First-principles data

When the gas-phase abstraction Mo(PhEt)2 + CH3 → Mo(cyclo[C(CH2CH2)CHCHCHCHCH])(PhEt) + CH4 (PhEt: ethylbenzene) is calculated with transition-state theory with Eckart tunneling on r²SCAN-D4//ωB97X-D3(BJ) (remark: not checked against measurements), the log₁₀ of the second-order rate constant (cm³ molecule⁻¹ s⁻¹) in the infinite-pressure limit at 100 °C is -17.0, the log₁₀ of the second-order rate constant (cm³ molecule⁻¹ s⁻¹) in the infinite-pressure limit at 200 °C is -16.2, the log₁₀ of the second-order rate constant (cm³ molecule⁻¹ s⁻¹) in the infinite-pressure limit at 300 °C is -15.6 and the log₁₀ of the second-order rate constant (cm³ molecule⁻¹ s⁻¹) in the infinite-pressure limit at 400 °C is -15.1.
We ran transition-state theory with Eckart tunneling on PBE0-D3(BJ)//ωB97X-D3(BJ) on the gas-phase protolysis Rh(hfac)(CO)2 + HCl → RhCl(CO)2 + Hhfac (Hhfac: hexafluoroacetylacetone (enol), hfac: hexafluoroacetylacetonate) (remark: the same calculation in ωB97M-V missed its lab check on rates) and found that its log₁₀ of the second-order rate constant (cm³ molecule⁻¹ s⁻¹) in the infinite-pressure limit at 100 °C is -20.6, its log₁₀ of the second-order rate constant (cm³ molecule⁻¹ s⁻¹) in the infinite-pressure limit at 200 °C is -18.9, its log₁₀ of the second-order rate constant (cm³ molecule⁻¹ s⁻¹) in the infinite-pressure limit at 300 °C is -17.8 and its log₁₀ of the second-order rate constant (cm³ molecule⁻¹ s⁻¹) in the infinite-pressure limit at 400 °C is -17.0.
We ran transition-state theory with Eckart tunneling on r²SCAN-D4//ωB97X-D3(BJ) on the exchange reaction MoOCl<sub>3</sub>(g) + SiH<sub>2</sub>Cl<sub>2</sub>(g) → MoH(O)Cl<sub>2</sub>(g) + SiHCl<sub>3</sub>(g) (remark: not checked against measurements) and found that its log₁₀ of the second-order rate constant (cm³ molecule⁻¹ s⁻¹) in the infinite-pressure limit at 100 °C is -22.4, its log₁₀ of the second-order rate constant (cm³ molecule⁻¹ s⁻¹) in the infinite-pressure limit at 200 °C is -21.0, its log₁₀ of the second-order rate constant (cm³ molecule⁻¹ s⁻¹) in the infinite-pressure limit at 300 °C is -20.1 and its log₁₀ of the second-order rate constant (cm³ molecule⁻¹ s⁻¹) in the infinite-pressure limit at 400 °C is -19.5.
We ran transition-state theory with Eckart tunneling on PW6B95-D3(BJ)//ωB97X-D3(BJ) on the addition CrO<sub>2</sub>Cl<sub>2</sub>(g) + BCl<sub>3</sub>(g) → CrO(BCl<sub>2</sub>O)Cl<sub>3</sub>(g) (remark: not checked against measurements; part of the path wasn't followed, so the barrier may be higher; may be far slower at low pressure) and found that its log₁₀ of the second-order rate constant (cm³ molecule⁻¹ s⁻¹) in the infinite-pressure limit at 100 °C is -22.8, its log₁₀ of the second-order rate constant (cm³ molecule⁻¹ s⁻¹) in the infinite-pressure limit at 200 °C is -21.2, its log₁₀ of the second-order rate constant (cm³ molecule⁻¹ s⁻¹) in the infinite-pressure limit at 300 °C is -20.1 and its log₁₀ of the second-order rate constant (cm³ molecule⁻¹ s⁻¹) in the infinite-pressure limit at 400 °C is -19.3.
When the gas-phase ligand exchange Ir(hfac)(CO)2 + SiH2Cl2 → IrCl(CO)2 + SiH2ClOC(CF3)(CHC(CF3)(O)) (hfac: hexafluoroacetylacetonate) is calculated with transition-state theory with Eckart tunneling on ωB97M-V//ωB97X-D3(BJ) (remark: not checked against measurements), the log₁₀ of the second-order rate constant (cm³ molecule⁻¹ s⁻¹) in the infinite-pressure limit at 100 °C is -28.6, the log₁₀ of the second-order rate constant (cm³ molecule⁻¹ s⁻¹) in the infinite-pressure limit at 200 °C is -25.9, the log₁₀ of the second-order rate constant (cm³ molecule⁻¹ s⁻¹) in the infinite-pressure limit at 300 °C is -24.1 and the log₁₀ of the second-order rate constant (cm³ molecule⁻¹ s⁻¹) in the infinite-pressure limit at 400 °C is -22.8.
We ran transition-state theory with Eckart tunneling on ωB97M-V//ωB97X-D3(BJ) on the gas-phase ligand exchange Hf(N(CH3)2)3Cp + Al(CH3)3 → Hf(N(CH3)2)2(CH3)Cp + Al(N(CH3)2)(CH3)2 (remark: not checked against measurements; part of the path wasn't followed, so the barrier may be higher; overstated, as the saddle lies below the reactants) and found that its log₁₀ of the second-order rate constant (cm³ molecule⁻¹ s⁻¹) in the infinite-pressure limit at 100 °C is -14.0, its log₁₀ of the second-order rate constant (cm³ molecule⁻¹ s⁻¹) in the infinite-pressure limit at 200 °C is -14.5, its log₁₀ of the second-order rate constant (cm³ molecule⁻¹ s⁻¹) in the infinite-pressure limit at 300 °C is -14.7 and its log₁₀ of the second-order rate constant (cm³ molecule⁻¹ s⁻¹) in the infinite-pressure limit at 400 °C is -14.9.
We ran transition-state theory with Eckart tunneling on r²SCAN-D4//ωB97X-D3(BJ) on the gas-phase ligand exchange Rh(Me-amd)(CO)2 + GeH4 → RhH(CO)2 + GeH3N(C(CH3)(NCH3))(CH3) (Me-amd: N,N'-dimethylacetamidinate) (remark: not checked against measurements) and found that its log₁₀ of the second-order rate constant (cm³ molecule⁻¹ s⁻¹) in the infinite-pressure limit at 100 °C is -27.1, its log₁₀ of the second-order rate constant (cm³ molecule⁻¹ s⁻¹) in the infinite-pressure limit at 200 °C is -22.7, its log₁₀ of the second-order rate constant (cm³ molecule⁻¹ s⁻¹) in the infinite-pressure limit at 300 °C is -20.0 and its log₁₀ of the second-order rate constant (cm³ molecule⁻¹ s⁻¹) in the infinite-pressure limit at 400 °C is -18.6.
When the gas-phase protolysis Ti(NH2)2Br2 + NH3 → Ti(NH2)3Br + HBr is calculated with transition-state theory with Eckart tunneling on PBE0-D3(BJ)//ωB97X-D3(BJ) (remark: the same calculation in ωB97M-V missed its lab check on rates), the log₁₀ of the second-order rate constant (cm³ molecule⁻¹ s⁻¹) in the infinite-pressure limit at 100 °C is -21.3, the log₁₀ of the second-order rate constant (cm³ molecule⁻¹ s⁻¹) in the infinite-pressure limit at 200 °C is -19.1, the log₁₀ of the second-order rate constant (cm³ molecule⁻¹ s⁻¹) in the infinite-pressure limit at 300 °C is -17.9 and the log₁₀ of the second-order rate constant (cm³ molecule⁻¹ s⁻¹) in the infinite-pressure limit at 400 °C is -17.2.
We ran transition-state theory with Eckart tunneling on r²SCAN-D4//ωB97X-D3(BJ) on the exchange reaction RuOF<sub>4</sub>(g) + SiH(CH<sub>3</sub>)<sub>3</sub>(g) → RuH(O)F<sub>3</sub>(g) + SiF(CH<sub>3</sub>)<sub>3</sub>(g) (remark: not checked against measurements; a lower saddle may exist) and found that its log₁₀ of the second-order rate constant (cm³ molecule⁻¹ s⁻¹) in the infinite-pressure limit at 100 °C is -16.6, its log₁₀ of the second-order rate constant (cm³ molecule⁻¹ s⁻¹) in the infinite-pressure limit at 200 °C is -16.2, its log₁₀ of the second-order rate constant (cm³ molecule⁻¹ s⁻¹) in the infinite-pressure limit at 300 °C is -15.9 and its log₁₀ of the second-order rate constant (cm³ molecule⁻¹ s⁻¹) in the infinite-pressure limit at 400 °C is -15.7.
We ran transition-state theory with Eckart tunneling on ωB97M-V//ωB97X-D3(BJ) on the gas-phase formation of Ta(OH)<sub>3</sub>Cl<sub>2</sub> and CH<sub>4</sub> from Ta(CH<sub>3</sub>)(OH)<sub>2</sub>Cl<sub>2</sub> and H<sub>2</sub>O by protonolysis (remark: this method missed its lab check on rates) and found that its log₁₀ of the second-order rate constant (cm³ molecule⁻¹ s⁻¹) in the infinite-pressure limit at 100 °C is -16.2, its log₁₀ of the second-order rate constant (cm³ molecule⁻¹ s⁻¹) in the infinite-pressure limit at 200 °C is -15.7, its log₁₀ of the second-order rate constant (cm³ molecule⁻¹ s⁻¹) in the infinite-pressure limit at 300 °C is -15.4 and its log₁₀ of the second-order rate constant (cm³ molecule⁻¹ s⁻¹) in the infinite-pressure limit at 400 °C is -15.1.
When the gas-phase reaction of RhCl3 with (CH3)2NNH2 to form Rh(CH3N(CH3)NH)Cl2 by proton transfer and HCl elimination is calculated with transition-state theory with Eckart tunneling on CCSD(T)//ωB97X-D3(BJ) (remark: the same calculation in ωB97M-V missed its lab check on rates; in ωB97M-V at 300 °C it's limited by collisions, so only an upper bound; a ground state's spin is unsure; overstated, as the saddle lies below the reactants; its basis overbinds saddles with such heavy atoms, so the barrier is probably too low), the log₁₀ of the second-order rate constant (cm³ molecule⁻¹ s⁻¹) in the infinite-pressure limit at 100 °C is -9.5, the log₁₀ of the second-order rate constant (cm³ molecule⁻¹ s⁻¹) in the infinite-pressure limit at 200 °C is -9.4, the log₁₀ of the second-order rate constant (cm³ molecule⁻¹ s⁻¹) in the infinite-pressure limit at 300 °C is -9.4 and the log₁₀ of the second-order rate constant (cm³ molecule⁻¹ s⁻¹) in the infinite-pressure limit at 400 °C is -9.4.
When the gas-phase silylation Pt(acac)2 + SiHCl3 → Pt(SiCl3)(acac) + Hacac (Hacac: acetylacetone (enol), acac: acetylacetonate) is calculated with transition-state theory with Eckart tunneling on PW6B95-D3(BJ)//ωB97X-D3(BJ) (remark: not checked against measurements), the log₁₀ of the second-order rate constant (cm³ molecule⁻¹ s⁻¹) in the infinite-pressure limit at 100 °C is -29.5, the log₁₀ of the second-order rate constant (cm³ molecule⁻¹ s⁻¹) in the infinite-pressure limit at 200 °C is -26.4, the log₁₀ of the second-order rate constant (cm³ molecule⁻¹ s⁻¹) in the infinite-pressure limit at 300 °C is -24.4 and the log₁₀ of the second-order rate constant (cm³ molecule⁻¹ s⁻¹) in the infinite-pressure limit at 400 °C is -22.9.
We ran transition-state theory with Eckart tunneling on ωB97M-V//ωB97X-D3(BJ) on the gas-phase reaction Si(CH3)3(OCH3) + SiCl(OSiH3)3 → SiCl(CH3)3 + Si(OCH3)(OSiH3)3 (second reactant: a molecular model of a chloride; surface modeled: silica) (remark: not checked against measurements; part of the path wasn't followed, so the barrier may be higher; a lower saddle may exist) and found that its log₁₀ of the second-order rate constant (cm³ molecule⁻¹ s⁻¹) in the infinite-pressure limit at 100 °C is -30.7, its log₁₀ of the second-order rate constant (cm³ molecule⁻¹ s⁻¹) in the infinite-pressure limit at 200 °C is -27.8, its log₁₀ of the second-order rate constant (cm³ molecule⁻¹ s⁻¹) in the infinite-pressure limit at 300 °C is -25.8 and its log₁₀ of the second-order rate constant (cm³ molecule⁻¹ s⁻¹) in the infinite-pressure limit at 400 °C is -24.4.
We ran transition-state theory with Eckart tunneling on r²SCAN-D4//ωB97X-D3(BJ) on the gas-phase formation of AlH<sub>2</sub>Cl and CH<sub>4</sub> from AlH(CH<sub>3</sub>)Cl and H<sub>2</sub> by protonolysis (remark: the same calculation in ωB97M-V missed its lab check on rates) and found that its log₁₀ of the second-order rate constant (cm³ molecule⁻¹ s⁻¹) in the infinite-pressure limit at 100 °C is -26.5, its log₁₀ of the second-order rate constant (cm³ molecule⁻¹ s⁻¹) in the infinite-pressure limit at 200 °C is -23.6, its log₁₀ of the second-order rate constant (cm³ molecule⁻¹ s⁻¹) in the infinite-pressure limit at 300 °C is -21.6 and its log₁₀ of the second-order rate constant (cm³ molecule⁻¹ s⁻¹) in the infinite-pressure limit at 400 °C is -20.2.
When the gas-phase oxygen transfer Pt(acac)2 + N2O → PtO(acac)2 + N2 (acac: acetylacetonate) is calculated with transition-state theory with Eckart tunneling on PBE0-D3(BJ)//ωB97X-D3(BJ) (remark: the same calculation in ωB97M-V missed its lab check on rates; a far lower saddle may exist), the log₁₀ of the second-order rate constant (cm³ molecule⁻¹ s⁻¹) in the infinite-pressure limit at 100 °C is -41.1, the log₁₀ of the second-order rate constant (cm³ molecule⁻¹ s⁻¹) in the infinite-pressure limit at 200 °C is -35.0, the log₁₀ of the second-order rate constant (cm³ molecule⁻¹ s⁻¹) in the infinite-pressure limit at 300 °C is -31.0 and the log₁₀ of the second-order rate constant (cm³ molecule⁻¹ s⁻¹) in the infinite-pressure limit at 400 °C is -28.2.
We ran transition-state theory with Eckart tunneling on ωB97M-V//ωB97X-D3(BJ) on the gas-phase protolysis MnCp2 + CH3C(O)OH → Mn(CH3C(O)O)Cp + CpH (remark: this method missed its lab check on rates; a ground state's spin is unsure) and found that its log₁₀ of the second-order rate constant (cm³ molecule⁻¹ s⁻¹) in the infinite-pressure limit at 100 °C is -14.7, its log₁₀ of the second-order rate constant (cm³ molecule⁻¹ s⁻¹) in the infinite-pressure limit at 200 °C is -14.7, its log₁₀ of the second-order rate constant (cm³ molecule⁻¹ s⁻¹) in the infinite-pressure limit at 300 °C is -14.6 and its log₁₀ of the second-order rate constant (cm³ molecule⁻¹ s⁻¹) in the infinite-pressure limit at 400 °C is -14.6.
We ran transition-state theory with Eckart tunneling on PBE0-D3(BJ)//ωB97X-D3(BJ) on the gas-phase oxidative addition Rh(hfac)(CO)<sub>2</sub> + NH<sub>3</sub> → RhH(hfac)(NH<sub>2</sub>)(CO)<sub>2</sub>, hfac = 1,1,1,5,5,5-hexafluoropentane-2,4-dionate (hfac: hexafluoroacetylacetonate) (remark: the same calculation in ωB97M-V missed its lab check on rates; may be far slower at low pressure) and found that its log₁₀ of the second-order rate constant (cm³ molecule⁻¹ s⁻¹) in the infinite-pressure limit at 100 °C is -36.2, its log₁₀ of the second-order rate constant (cm³ molecule⁻¹ s⁻¹) in the infinite-pressure limit at 200 °C is -31.4, its log₁₀ of the second-order rate constant (cm³ molecule⁻¹ s⁻¹) in the infinite-pressure limit at 300 °C is -28.2 and its log₁₀ of the second-order rate constant (cm³ molecule⁻¹ s⁻¹) in the infinite-pressure limit at 400 °C is -25.9.
We ran transition-state theory with Eckart tunneling on PBE0-D3(BJ)//ωB97X-D3(BJ) on the gas-phase protolysis WH2Cp2 + CH3CH(CH3)OH → WH(CH3CH(CH3)O)Cp2 + H2 (remark: the same calculation in ωB97M-V missed its lab check on rates) and found that its log₁₀ of the second-order rate constant (cm³ molecule⁻¹ s⁻¹) in the infinite-pressure limit at 100 °C is -46.0, its log₁₀ of the second-order rate constant (cm³ molecule⁻¹ s⁻¹) in the infinite-pressure limit at 200 °C is -39.6, its log₁₀ of the second-order rate constant (cm³ molecule⁻¹ s⁻¹) in the infinite-pressure limit at 300 °C is -35.4 and its log₁₀ of the second-order rate constant (cm³ molecule⁻¹ s⁻¹) in the infinite-pressure limit at 400 °C is -32.3.
We ran transition-state theory with Eckart tunneling on PBE0-D3(BJ)//ωB97X-D3(BJ) on the bimolecular oxidative-addition reaction between RhCl(CO)<sub>2</sub>(g) and HBr(g) producing RhHBrCl(CO)<sub>2</sub>(g) (remark: the same calculation in ωB97M-V missed its lab check on rates; overstated, as the saddle lies below the reactants; may be far slower at low pressure) and found that its log₁₀ of the second-order rate constant (cm³ molecule⁻¹ s⁻¹) in the infinite-pressure limit at 100 °C is -9.6, its log₁₀ of the second-order rate constant (cm³ molecule⁻¹ s⁻¹) in the infinite-pressure limit at 200 °C is -9.8, its log₁₀ of the second-order rate constant (cm³ molecule⁻¹ s⁻¹) in the infinite-pressure limit at 300 °C is -10.2 and its log₁₀ of the second-order rate constant (cm³ molecule⁻¹ s⁻¹) in the infinite-pressure limit at 400 °C is -10.6.
When the gas-phase formation of GaFI<sub>2</sub> and HF from GaF<sub>2</sub>I and HI by protonolysis is calculated with transition-state theory with Eckart tunneling on r²SCAN-D4//ωB97X-D3(BJ) (remark: the same calculation in ωB97M-V missed its lab check on rates; overstated, as the saddle lies below the reactants), the log₁₀ of the second-order rate constant (cm³ molecule⁻¹ s⁻¹) in the infinite-pressure limit at 100 °C is -9.8, the log₁₀ of the second-order rate constant (cm³ molecule⁻¹ s⁻¹) in the infinite-pressure limit at 200 °C is -10.2, the log₁₀ of the second-order rate constant (cm³ molecule⁻¹ s⁻¹) in the infinite-pressure limit at 300 °C is -10.6 and the log₁₀ of the second-order rate constant (cm³ molecule⁻¹ s⁻¹) in the infinite-pressure limit at 400 °C is -10.9.
When the gas-phase formation of W(CH<sub>3</sub>O)<sub>3</sub>F<sub>3</sub> and HF from W(CH<sub>3</sub>O)<sub>2</sub>F<sub>4</sub> and CH<sub>3</sub>OH by protonolysis is calculated with transition-state theory with Eckart tunneling on ωB97M-V//ωB97X-D3(BJ) (remark: this method missed its lab check on rates), the log₁₀ of the second-order rate constant (cm³ molecule⁻¹ s⁻¹) in the infinite-pressure limit at 100 °C is -22.3, the log₁₀ of the second-order rate constant (cm³ molecule⁻¹ s⁻¹) in the infinite-pressure limit at 200 °C is -20.8, the log₁₀ of the second-order rate constant (cm³ molecule⁻¹ s⁻¹) in the infinite-pressure limit at 300 °C is -19.8 and the log₁₀ of the second-order rate constant (cm³ molecule⁻¹ s⁻¹) in the infinite-pressure limit at 400 °C is -19.0.
We ran transition-state theory with Eckart tunneling on ωB97M-V//ωB97X-D3(BJ) on the gas-phase protolysis Ir(cod)Cp + HI → Ir(cod)I + CpH (cod: 1,5-cyclooctadiene) (remark: this method missed its lab check on rates) and found that its log₁₀ of the second-order rate constant (cm³ molecule⁻¹ s⁻¹) in the infinite-pressure limit at 100 °C is -25.6, its log₁₀ of the second-order rate constant (cm³ molecule⁻¹ s⁻¹) in the infinite-pressure limit at 200 °C is -23.2, its log₁₀ of the second-order rate constant (cm³ molecule⁻¹ s⁻¹) in the infinite-pressure limit at 300 °C is -21.6 and its log₁₀ of the second-order rate constant (cm³ molecule⁻¹ s⁻¹) in the infinite-pressure limit at 400 °C is -20.5.
When the exchange reaction TiF<sub>4</sub>(g) + BBr<sub>3</sub>(g) → TiBrF<sub>3</sub>(g) + BBr<sub>2</sub>F(g) is calculated with transition-state theory with Eckart tunneling on ωB97M-V//ωB97X-D3(BJ) (remark: not checked against measurements), the log₁₀ of the second-order rate constant (cm³ molecule⁻¹ s⁻¹) in the infinite-pressure limit at 100 °C is -16.1, the log₁₀ of the second-order rate constant (cm³ molecule⁻¹ s⁻¹) in the infinite-pressure limit at 200 °C is -15.6, the log₁₀ of the second-order rate constant (cm³ molecule⁻¹ s⁻¹) in the infinite-pressure limit at 300 °C is -15.2 and the log₁₀ of the second-order rate constant (cm³ molecule⁻¹ s⁻¹) in the infinite-pressure limit at 400 °C is -14.9.
When the Ta(CH<sub>2</sub>)(CH<sub>3</sub>)<sub>2</sub>Cl<sub>2</sub> + H<sub>2</sub> abstraction channel of the gas-phase H + Ta(CH<sub>3</sub>)<sub>3</sub>Cl<sub>2</sub> reaction is calculated with transition-state theory with Eckart tunneling on ωB97M-V//ωB97X-D3(BJ) (remark: not checked against measurements), the log₁₀ of the second-order rate constant (cm³ molecule⁻¹ s⁻¹) in the infinite-pressure limit at 100 °C is -13.8, the log₁₀ of the second-order rate constant (cm³ molecule⁻¹ s⁻¹) in the infinite-pressure limit at 200 °C is -13.0, the log₁₀ of the second-order rate constant (cm³ molecule⁻¹ s⁻¹) in the infinite-pressure limit at 300 °C is -12.5 and the log₁₀ of the second-order rate constant (cm³ molecule⁻¹ s⁻¹) in the infinite-pressure limit at 400 °C is -12.1.
We ran transition-state theory with Eckart tunneling on CCSD(T)//ωB97X-D3(BJ) on the bimolecular oxidative-addition reaction between RhH(CO)<sub>3</sub>(g) and CH<sub>3</sub>OH(g) producing RhH<sub>2</sub>(CH<sub>3</sub>O)(CO)<sub>3</sub>(g) (remark: the same calculation in ωB97M-V missed its lab check on rates; may be far slower at low pressure; its basis overbinds saddles with such heavy atoms, so the barrier is probably too low) and found that its log₁₀ of the second-order rate constant (cm³ molecule⁻¹ s⁻¹) in the infinite-pressure limit at 100 °C is -34.3, its log₁₀ of the second-order rate constant (cm³ molecule⁻¹ s⁻¹) in the infinite-pressure limit at 200 °C is -30.2, its log₁₀ of the second-order rate constant (cm³ molecule⁻¹ s⁻¹) in the infinite-pressure limit at 300 °C is -27.4 and its log₁₀ of the second-order rate constant (cm³ molecule⁻¹ s⁻¹) in the infinite-pressure limit at 400 °C is -25.4.
We ran transition-state theory with Eckart tunneling on r²SCAN-D4//ωB97X-D3(BJ) on the vapor-phase exchange reaction [Ta(N(CH<sub>3</sub>)<sub>2</sub>)5] + Si<sub>2</sub>H<sub>6</sub> → [TaH(N(CH<sub>3</sub>)<sub>2</sub>)4] + CH<sub>3</sub>N(CH<sub>3</sub>)SiH<sub>2</sub>SiH<sub>3</sub> (remark: not checked against measurements) and found that its log₁₀ of the second-order rate constant (cm³ molecule⁻¹ s⁻¹) in the infinite-pressure limit at 100 °C is -22.0, its log₁₀ of the second-order rate constant (cm³ molecule⁻¹ s⁻¹) in the infinite-pressure limit at 200 °C is -20.7, its log₁₀ of the second-order rate constant (cm³ molecule⁻¹ s⁻¹) in the infinite-pressure limit at 300 °C is -19.8 and its log₁₀ of the second-order rate constant (cm³ molecule⁻¹ s⁻¹) in the infinite-pressure limit at 400 °C is -19.2.
We ran transition-state theory with Eckart tunneling on PW6B95-D3(BJ)//ωB97X-D3(BJ) on the vapor-phase exchange reaction [Ta(N(CH<sub>3</sub>)<sub>2</sub>)5] + BH<sub>3</sub> → [TaH(N(CH<sub>3</sub>)<sub>2</sub>)4] + BH<sub>2</sub>N(CH<sub>3</sub>)<sub>2</sub> (remark: not checked against measurements; in ωB97M-V at 300 °C it's limited by collisions, so only an upper bound; overstated, as the saddle lies below the reactants) and found that its log₁₀ of the second-order rate constant (cm³ molecule⁻¹ s⁻¹) in the infinite-pressure limit at 100 °C is -9.2, its log₁₀ of the second-order rate constant (cm³ molecule⁻¹ s⁻¹) in the infinite-pressure limit at 200 °C is -9.2, its log₁₀ of the second-order rate constant (cm³ molecule⁻¹ s⁻¹) in the infinite-pressure limit at 300 °C is -9.1 and its log₁₀ of the second-order rate constant (cm³ molecule⁻¹ s⁻¹) in the infinite-pressure limit at 400 °C is -9.1.
When the gas-phase abstraction GaF3 + SiCl3 → GaF2 + SiCl3F is calculated with transition-state theory with Eckart tunneling on CCSD(T)//ωB97X-D3(BJ) (remark: this method's rates of abstraction were about tenfold off measurements; overstated, as the saddle lies below the reactants; its basis overbinds saddles with such heavy atoms, so the barrier is probably too low), the log₁₀ of the second-order rate constant (cm³ molecule⁻¹ s⁻¹) in the infinite-pressure limit at 100 °C is -12.4, the log₁₀ of the second-order rate constant (cm³ molecule⁻¹ s⁻¹) in the infinite-pressure limit at 200 °C is -12.9, the log₁₀ of the second-order rate constant (cm³ molecule⁻¹ s⁻¹) in the infinite-pressure limit at 300 °C is -13.2 and the log₁₀ of the second-order rate constant (cm³ molecule⁻¹ s⁻¹) in the infinite-pressure limit at 400 °C is -13.4.
We ran transition-state theory with Eckart tunneling on ωB97M-V//ωB97X-D3(BJ) on the gas-phase reaction between Zn(CH<sub>3</sub>)<sub>2</sub> and NH<sub>2</sub> yielding Zn(CH<sub>2</sub>)(CH<sub>3</sub>) and NH<sub>3</sub> by abstraction and found that its log₁₀ of the second-order rate constant (cm³ molecule⁻¹ s⁻¹) in the infinite-pressure limit at 100 °C is -16.6, its log₁₀ of the second-order rate constant (cm³ molecule⁻¹ s⁻¹) in the infinite-pressure limit at 200 °C is -15.8, its log₁₀ of the second-order rate constant (cm³ molecule⁻¹ s⁻¹) in the infinite-pressure limit at 300 °C is -15.3 and its log₁₀ of the second-order rate constant (cm³ molecule⁻¹ s⁻¹) in the infinite-pressure limit at 400 °C is -14.8.
When the gas-phase protolysis Rh(CH3O)2F4 + CH3OH → Rh(CH3O)3F3 + HF is calculated with transition-state theory with Eckart tunneling on r²SCAN-D4//ωB97X-D3(BJ) (remark: the same calculation in ωB97M-V missed its lab check on rates), the log₁₀ of the second-order rate constant (cm³ molecule⁻¹ s⁻¹) in the infinite-pressure limit at 100 °C is -23.6, the log₁₀ of the second-order rate constant (cm³ molecule⁻¹ s⁻¹) in the infinite-pressure limit at 200 °C is -21.5, the log₁₀ of the second-order rate constant (cm³ molecule⁻¹ s⁻¹) in the infinite-pressure limit at 300 °C is -20.1 and the log₁₀ of the second-order rate constant (cm³ molecule⁻¹ s⁻¹) in the infinite-pressure limit at 400 °C is -19.1.
When the gas-phase reaction between WF<sub>6</sub> and GeH<sub>2</sub> yielding the insertion product W(GeH<sub>2</sub>F)F<sub>5</sub> is calculated with transition-state theory with Eckart tunneling on CCSD(T)//ωB97X-D3(BJ) (ωB97X-V for some structures) (remark: the same calculation in ωB97M-V missed its lab check on rates; may be far slower at low pressure; its basis overbinds saddles with such heavy atoms, so the barrier is probably too low), the log₁₀ of the second-order rate constant (cm³ molecule⁻¹ s⁻¹) in the infinite-pressure limit at 100 °C is -15.9, the log₁₀ of the second-order rate constant (cm³ molecule⁻¹ s⁻¹) in the infinite-pressure limit at 200 °C is -15.2, the log₁₀ of the second-order rate constant (cm³ molecule⁻¹ s⁻¹) in the infinite-pressure limit at 300 °C is -14.7 and the log₁₀ of the second-order rate constant (cm³ molecule⁻¹ s⁻¹) in the infinite-pressure limit at 400 °C is -14.4.
We ran transition-state theory with Eckart tunneling on PW6B95-D3(BJ)//ωB97X-D3(BJ) on the gas-phase oxidative addition Rh(MeCp) + CH3OH → RhH(CH3O)(MeCp) (remark: the same calculation in ωB97M-V missed its lab check on rates; needs a change of spin, so may be far slower; another path, which needs no crossing of spins, may set the rate; may be far slower at low pressure) and found that its log10 of the HPL rate coefficient (cm³ molecule⁻¹ s⁻¹) on the singlet PES at 100 °C is -16.5, its log10 of the HPL rate coefficient (cm³ molecule⁻¹ s⁻¹) on the singlet PES at 200 °C is -16.3, its log10 of the HPL rate coefficient (cm³ molecule⁻¹ s⁻¹) on the singlet PES at 300 °C is -16.1 and its log10 of the HPL rate coefficient (cm³ molecule⁻¹ s⁻¹) on the singlet PES at 400 °C is -16.0.